According to DFT-r2SCAN, La2GaSn2 (space group C2/m, No. 12) has a 46 component of the elastic stiffness tensor in Voigt notation of 3.2 GPa.

According to DFT-r2SCAN, MgNiAgIn (space group F-43m, No. 216) has a 11 component of the elastic stiffness tensor in Voigt notation of 117 GPa, a 12 component of the elastic stiffness tensor in Voigt notation of 90.4 GPa and a 44 component of the elastic stiffness tensor in Voigt notation of 61.0 GPa.

At the DFT-r2SCAN level, AgTaP2O6(P2O7) (space group P212121, No. 19) shows a 44 component of the elastic stiffness tensor in Voigt notation of 13.8 GPa, a 55 component of the elastic stiffness tensor in Voigt notation of 38.4 GPa and a 66 component of the elastic stiffness tensor in Voigt notation of 38.6 GPa.

According to r²SCAN+rVV10, BaAg2SnSe3S (space group P1) has a 45 component of the elastic stiffness tensor in Voigt notation of 0.7 GPa, a 46 component of the elastic stiffness tensor in Voigt notation of -3.2 GPa and a 56 component of the elastic stiffness tensor in Voigt notation of 3.2 GPa.